| Compound | Symmetry | System | Functional | Remark | Result |
|---|---|---|---|---|---|
| cubic CsCdCl₃ | - | +4.5% biaxial (001) strain at constant perpendicular cell length | DFT (r2SCAN) | - | nearest-neighbor distance averaged over all atoms 2.912 Å; minimum first-shell distance around Cl 2.630 Å; maximum first-shell Cl–neighbour separation r_max 2.748 Å |
| CaPdRuSi2 | I-4m2 | - | rSCAN | doubtful: it includes the strain energy of another functional's geometry | ΔE_f -0.80 eV atom⁻¹ |
| As2 Cd1 | #98 | -1.5% equibiaxial strain in (110) | DFT (PBEsol) | - | lowest optical phonon frequency at Γ (imaginary shown as negative) 46.48 1/cm |
| As1 Ba2 Ga2 P3 Sr1 | #8 | - | hybrid DFT (HSE06) | - | ΔE_f -0.97 eV atom⁻¹ |